Simulation summary

At the transition-state theory on HSE06-D3(BJ)//r2SCAN+rVV10 level, bis(tert-butylimido)bis(dimethylamido)molybdenum adsorbed on a-Si₃N₄ surface bearing 4.3 NH₂ groups and 4.3 NH groups per nm² (A = 2.33 nm², P = 10 Pa) (remark: not checked against measurements; one patch of a glass that a learned potential made; the slab has a lower form) shows a log10(θ) at adsorption-desorption equilibrium for the intact molecule, 250 °C, reactions ignored of -4.2.

According to transition-state theory on r2SCAN+rVV10, the reaction Si-CH3 + H2S → Si-SH + CH4 of one molecule with one Si-CH3 bond in methyl-terminated OSG (SiCOH) with Me/Si ≈ 0.67 (Si₂₇C₁₈O₄₅H₅₄ cell) (for one 1.84 Å Si–C bond selected for low product energy, attacked Si coordinated by 3 O and 1 C, leaving C by 3 H and 1 Si, at 110°, 111° and 111° to the breaking bond) (remark: not checked against measurements; the glass is a bond-switching model; no tunnelling or back reaction) has a log10 of the attempt frequency in s⁻¹ at 900 °C, including the zero-point energy factor of 10.8.

At the transition-state theory on HSE06-D3(BJ)//r2SCAN+rVV10 level, the reaction Sb (adatom) + Si (top layer) → Sb (top layer) + Si (adatom) (an adatom's exchange into the top layer) on clean Si(001)-2x1 with its in-plane lattice constant changed by −3.0% (2.22 nm² surface cell) (remark: not checked against measurements) shows a log10 of the rate constant in s⁻¹ at 400 °C of 5.0, a log10 of the rate constant in s⁻¹ at 600 °C of 6.9, a log10 of the rate constant in s⁻¹ at 800 °C of 8.0 and a log10 of the rate constant in s⁻¹ at 1000 °C of 8.8.

At the HSE06-D3(BJ)//r2SCAN+rVV10 level, the reaction Si2H5* + H* → SiH2* + SiH4(g) (elimination from an adsorbed fragment; the group's SiH3 leaves with the other site's H) at neighbouring atoms of two dimers in one row (Ge-Si2H5 and Ge-H) on otherwise H-covered Si(001)-2×1 (2.36 nm² cell) (remark: not checked against measurements) shows a ΔE to the non-interacting products (reaction energy) of 1.15 eV, a reaction energy, final state = products on the surface before desorption of 0.82 eV and an energy needed to release the adsorbed product into the gas phase of 0.33 eV.

At the transition-state theory on r2SCAN+rVV10 level, the reaction Ru(tmm)(CO)3 → C7H5O3Ru* + H* (by C-H scission; Ru(tmm)(CO)3 = tricarbonyl(trimethylenemethane)ruthenium) at a full inhibitor layer of 3-hexyne (bound by hexyne → C6H9* + ½ H2; 3.2 per nm²), less one molecule per cell, on Ru (0001), bare (A = 1.57 nm², P = 10 Pa) (remark: not checked against measurements; with estimated vibrations) shows a log10 of the pre-exponential factor for the reaction from the adsorbed state in s⁻¹ at 250 °C of 12.5 and a lg(k/s⁻¹) for the reaction starting from the adsorbed state, 250 °C of 2.3.

At the PBE0-D3(BJ) on r2SCAN+rVV10 geometries level, the reaction In-O + H2O → In-OH + H-O of one molecule with one In-O bond in amorphous InGaZnO4 (at one 2.27 Å bond picked as typical, with the attacked In bonded to 6 O, and the leaving O to 2 Ga, 1 Zn and 1 In at angles of 95°, 96° and 96° to the bond) (remark: barely checked against measurements; a learned potential made the glass; other bonds change too; probably about 0.2 eV too low, to judge by coupled cluster on molecules; the search is unsure in glasses with a metal; the attacked bond doesn't fully break; a higher saddle may lie on the way) shows a saddle-point energy (isolated molecule + pristine glass taken as zero) of 1.40 eV.

According to rev-vdW-DF2, CH3C(CH3)O adsorbed on Si/Ti-terminated Ti5Si3(0001) (remark: the program warned about an electronic state) has a change in zero-point vibrational energy (ZPVE) upon adsorption of 0.02 eV, a net adsorbate charge (Bader partitioning of the electron density) of -1.08 e, a work-function difference between the surface with and without the adsorbate, one adsorbate per 1.44 nm² of -0.24 eV and a largest harmonic frequency of the adsorbed species of 3003 1/cm.

According to r2SCAN-D4//ωB97X-D3(BJ), the reaction BCl(NH₂)₂(g) + e⁻ → BCl(NH₂)⁺(g) + NH₂(g) + 2e⁻ (remark: not checked against measurements) has a 0 K thermochemical threshold energy of 12.15 eV.

At the r2SCAN+rVV10 in VASP level, PH₃ adsorbed on the clean La₂O₃(0001) surface of the hexagonal phase (non-dissociative adsorption, θ = 0.83 nm⁻²) (remark: not checked against measurements) shows an energy of adsorption, negative when adsorption is favorable of -0.39 eV.

At the r2SCAN ΔSCF level, a fluorine dopant on an oxygen site next to the hydrogen interstitial in α-Al₂O₃ (R-3c, no. 167) (charge -2, atom: F with 2 Al at 1.71 to 1.83 Å and 1 O at 2.22 Å, part of the defect) (remark: such values missed their lab check, which had only other elements) shows a F 1s core-level shift with respect to F_O in the +1 charge state of -3.55 eV, a F 1s initial-state CLS vs. F_O (q = +1) of -3.62 eV and a final-state contribution to the F 1s core-level shift relative to F on the O site in charge state +1 of 0.07 eV.

At the ωB97M-V//ωB97X-D3(BJ) level, the gas-phase dissociative ionization e⁻ + InCl2(NEtMe) → InCl(NEtMe) + Cl⁺ + 2 e⁻ (remark: not checked against measurements) shows a 0 K thermochemical threshold energy of 16.73 eV.

At the r2SCAN with semicore states level, a Ga atom (bonded to 5 O at 1.90 to 1.97 Å) in amorphous Ga2O3 (defect-free, quenched sample 1) (remark: such values missed their lab check; a learned potential made the glass) shows a ⁷¹Ga C_Q of -13.4 MHz.

At the r2SCAN on HSE06 geometries level, a fluorine dopant on a carbon site next to a missing silicon atom in 4H-SiC (4H polytype, charge 0, spin 1/2, on the hexagonal site of C and the quasi-cubic site of Si, about C1 symmetry, nucleus: C with 3 Si at 1.83 Å, with the most spin) (remark: in a test radical the isotropic part was over 25% off the all-electron value) shows an isotropic ¹³C hyperfine coupling constant of 147 MHz and a ¹³C anisotropic hyperfine parameter b (A∥ = a + 2b) of 53.8 MHz.

At the PBE0-D3(BJ)//ωB97X-D3(BJ) level, the unimolecular decomposition of OsH₂(g) to OsH(g) and H(g) (remark: not checked against measurements) shows a bond strength (BDE, 0 K) of 2.86 eV.

At the DFT (r2SCAN) level, H substituting for O in amorphous HfO₂ sandwiched between Ru(0001) electrodes (d = 1.0 Å from the electrode's outermost plane, interface 1, 3 Hf + 1 Ru coordination, 10.5×10¹³ cm^-2) (remark: one site in one model; the defect moves or rebonds away from this site; not checked against measurements) shows a defect formation energy for electrons exchanged with the electrode Fermi level, with respect to H₂ and O₂ molecules of 3.49 eV.

At the r2SCAN with HSE06 band edges + a polaron self-interaction correction level, a germanium dopant on a hafnium site in ZrHfO₄ (P-1, no. 2) (alloy with ordered site occupancies) (remark: a charge may not be stable; the host's gap may be too narrow; the carriers probably lie mostly on the host's atoms) shows a charge-state transition level (+/0) referenced to the VBM of 0.83 eV and a charge-state transition level (+/0) under the CBM of 4.55 eV.

At the rev-vdW-DF2 level, Mo(N(CH3)2)3 adsorbed on Mo(110) shows a minimum Mo-Mo bond length between adsorbate and surface of 2.38 angstrom, a shortest interfacial N–Mo bond, adsorbate N to surface Mo of 2.17 angstrom, a maximum Mo-N bond length within the adsorbate of 2.19 angstrom and a maximum C-N bond length within the adsorbate of 1.48 angstrom.

At the r2SCAN + T-matrix and Boltzmann transport level, interstitial N in C (Fd-3m) (charge +1, no free-carrier scattering, 1e20 defects/cm³) (remark: this method missed its lab check on dopants that give free carriers) shows a κ_L reduction at 300 K of 80 % and an additional thermal resistivity at 300 K of 1.7 m K/kW.

At the RPBE//rev-vdW-DF2 level, the reaction IrF* → Ir* + F* on Ir(211) precovered with 7.3 CO per nm² (surface cell area 1.09 nm²) (remark: the layer has a lower arrangement that the search missed) shows a change in transition-state energy from the clean surface, with both energies relative to the gas of 0.85 eV.

According to ωB97M-V/SMD//B3LYP-D4, the aqueous cleavage of the Si-O bond of Si(OH)3-OCH3 (a cluster model of deposited SiO2) by F⁻ (3 added explicit waters, c(etchant) = 1 mol/L, along the associative path) (remark: this method missed its lab check) has an electronic energy of the pre-reaction complex with respect to the separated reactants of -62.4 kJ mol⁻¹, a ΔE_elec of TS1 (Si-F formation) vs. separated reactants of -33.4 kJ mol⁻¹, an E_el(adduct intermediate) − E_el(separated reactants) of -58.5 kJ mol⁻¹, an electronic energy of TS2 (Si–O bond cleavage and 2 H transfers) relative to separated reactants of -3.4 kJ mol⁻¹ and an electronic energy of the exit-channel complex relative to the separated-reactant asymptote of -53.2 kJ mol⁻¹.

According to HSE06 ΔSCF, an O atom (bonded to 1 H at 0.98 Å and 2 Si at 1.76 Å; 4.2 Å from the defect's centre; 4.3 Å into the amorphous SiO2 from the interface at the Si face (0001) of 4H-SiC) at an O vacancy (charge +2; 3.8 Å into the amorphous SiO2 from the interface at the C face (000-1) of 4H-SiC) in a stack of SiO2 on the polar faces of 4H-SiC (remark: atoms' shifts narrowly missed their lab check; one small model of the interface; atoms move off their sites; not converged with the cell's size) has an O 1s CLS vs. the same atom with the defect absent of 4.36 eV.

At the DFT (PBEsol) level, rutile-structured TiO₂ with 2 aluminum substituted for titanium and 1 missing oxygen atom per 16 formula units (lowest-energy config. found, (110) film, ε_biaxial = +2%, SG Cm, ideal rutile axes a ≤ b) (remark: not checked against measurements; the rutile cell can't hold a distortion that may lower it; for one orientation of the dopants; the cell is polar, so this may be a frozen ferroelectric's response; undoped rutile TiO2 comes out much too soft; includes local shifts around the defects) shows an ionic dipole moment per unit volume from formal charges of 15.4 μC/cm2.

According to r2SCAN-D4//ωB97X-D3(BJ), the gas-phase ion-pair formation e⁻ + RhCp(CO)(PF3) → RhCp(PF3)⁻ + CO⁺ + e⁻ (remark: not checked against measurements) has a 0 K thermochemical threshold energy of 14.69 eV.

At the harmonic transition-state theory on rev-vdW-DF2 level, surface decomposition of CH₃CH₂CH₂* to CH₃CH₂CH* + H* on the Si termination of tetragonal-phase MoSi₂(112) (remark: this method missed its lab check on barriers; the barrier may be too low, as DFT didn't follow the whole path) shows a log10 of the forward rate coefficient in s⁻¹ at 200 °C of -1.1, a log10 of the forward rate coefficient in s⁻¹ at 300 °C of 1.4, a log10 of the forward rate coefficient in s⁻¹ at 400 °C of 3.1 and a log10 k_b (s⁻¹ per site, unit coverages) at 300 °C of 4.2.